When B on Al's site next to interstitial H in wurtzite AlN (P63mc) (charge 0, spin 1/2, about Cs symmetry, nucleus: Al with 4 N at 1.89 to 1.93 Å, 3.13 Å from the atom with the most spin, mean of 2 alike) is calculated with DD-PBE0 on HSE06 geometries (remark: this charge is never the stable one), the aluminum-27 nuclear quadrupole coupling eQV_zz/h is 1.91 MHz and the site spin magnetisation (Voronoi-cell integration) is 0.012 electrons.